Simulation summary

With r2SCAN meta-GGA, we obtain for the (11-20) surface of La3BiS2 (P-3m1) (8.6 Å film) a surface energy of 0.94 J/m2.

Calculations on the (11-20) surface of Nb4NiInC2 (niobium nickel indium carbide) (P-6m2) (4.7 Å thick layer) with SG4 (remark: doubtful: it includes the strain energy of another functional's geometry) yield a surface energy of 2.63 J/m2.

With r2SCAN meta-GGA, we obtain for the (10-11) surface of TiCo6Si6 (titanium cobalt silicide) (P6/mmm) (10.9 Å thick layer) (remark: doubtful) a surface energy of 2.21 J/m2.

With r2SCAN+SOC, we obtain for the (001) surface of intermetallic Ti4Mo3 (C2/m) (10.4 Å thick layer) (remark: doubtful: it includes the strain energy of another functional's geometry) a surface energy of 2.54 J/m2.

Calculations on the (110) surface of TiSe (titanium selenide) (Pnma) (7.5 Å thick layer) with r2SCAN meta-GGA yield a surface energy of 1.18 J/m2.

Calculations on the (11-20) surface of Cs5CuSb2 (cesium copper antimonide) (R-3m) (12.7 Å thick layer) with PET-MAD-S 1.6 (machine-learned potential) yield a surface energy of 0.23 J/m2.

With EAM (force field), we obtain for the (0001) surface of FeCo4 (P-3m1) (20.2 Å film) a surface energy of 1.97 J/m2.

Calculations on the (0001) surface of Co2GaGe2 (cobalt gallium germanide) (P-3m1) (14.1 Å thick layer) with DFT (PBEsol) yield a surface energy of 1.28 J/m2.